DFT results

monoclinic HfO2 (P21/c), F on O's site next to a vacancy of O, charge +1, on the O site with 4 Hf at 2.14 to 2.25 Å and the O site with 3 Hf at 2.04 to 2.14 Å, atom: O with 4 Hf at 2.12 to 2.29 Å, 2.5 Å from the defect by r2SCAN meta-GGA → ground-state Bader charge of O -1.36 e, defect-induced change in the Bader charge on oxygen -0.01 e
hydroxylated monoclinic ZrO2(-111) surface (4.5 bridging OH/nm²), surface O atom (bonded to H and 2 Zr, and to Hf of the adsorbate; 0.2 Å below the adsorbate-free surface's top heavy atom) beside the adsorbed product of the step O-HfCl3* + H2O → O-HfCl2(OH)* + HCl (earlier: HfCl4 binds at O-H and loses Cl as HCl), areal coverage of 0.75 per square nanometer by r²SCAN on r²SCAN+rVV10 geometries (remark: the product may have lower forms) → Bader charge on O in the ground state -1.32 e, net Bader charge of the core-ionized oxygen atom, core-hole charge included -0.86 e